Computed values

At the r2SCAN+rVV10 level, Mg₂TeCl₂ (R3̄m) shows an enthalpy of formation of -1.64 eV/atom.

According to vdW-DF3-opt1, In₃GaP₃Sb (Amm2) has an enthalpy of formation of -0.18 eV/atom.

At the SevenNet-l3i5 (machine-learned potential) level, YAg₂Al (Fm3̄m) shows an enthalpy of formation of -0.34 eV/atom.

At the SevenNet-0 (machine-learned potential) level, Pb₆Sn₂TeS₃Se₄ (Cm) shows an enthalpy of formation of -0.50 eV/atom.

According to GGA-PBEsol, ordered AgTe₀.₅S₁.₅ (Cc) has an enthalpy of formation of -0.05 eV/atom.

At the MACE-MPA-0 (machine-learned potential) level, 1T-CrTe2 (P-3m1) (remark: doubtful: it includes the strain energy of another functional's geometry) shows an enthalpy of formation of -0.21 eV/atom.

At the r²SCAN level, ordered CdS₀.₅Te₀.₅ (Pmn2₁) shows an enthalpy of formation of -0.67 eV/atom.

According to r²SCAN, CsKPdH₄ (I4̄m2) has an enthalpy of formation of -0.33 eV/atom.

At the LDA level, CsNaPbF₆ (P312) (remark: doubtful: it includes the strain energy of another functional's geometry) shows an enthalpy of formation of -2.56 eV/atom.

At the GGA-PBEsol level, W4Co8Ni3Pt (I4/mmm) shows an enthalpy of formation of -0.05 eV/atom.

At the GGA-PBEsol level, KCaBrI₂ (P2₁/m) shows an enthalpy of formation of -1.84 eV/atom.

At the vdW-DF3-opt1 level, BeP₂ (beryllium diphosphide) (C2/c) (remark: doubtful: it includes the strain energy of another functional's geometry) shows an enthalpy of formation of -0.37 eV/atom.

According to GGA-PBEsol, Y₂S₃ (diyttrium trisulfide) (Pnma) (remark: doubtful: it includes the strain energy of another functional's geometry) has an enthalpy of formation of -2.35 eV/atom. As measured, Y2S3 (P21/m) has a formation enthalpy of -1180 kJ/mol (298 K).

According to MS1, Ag4In4Se3S5 (P1) (remark: doubtful: it includes the strain energy of another functional's geometry) has an enthalpy of formation of -0.41 eV/atom.

At the PET-OMat-S (machine-learned potential) level, Nb₃GaC (Cmcm) shows an enthalpy of formation of -0.51 eV/atom.

At the LDA level, CsBH₄ (cesium tetrahydridoborate) (F4̄3m) shows an enthalpy of formation of -0.52 eV/atom. Experimentally, CsBH4 (Fm-3m) has a formation enthalpy of -264 kJ/mol (298 K).